First-principles data

Task: estimate the r2SCAN meta-GGA result for 2H-AuAlO2 (10-10) (top layer AuO2, then 2 Al).
Answer: height of occupied surface states above the valence-band maximum (VBM) 0.39 eV and direction-averaged surface stress (tensile positive) 2.7 N/m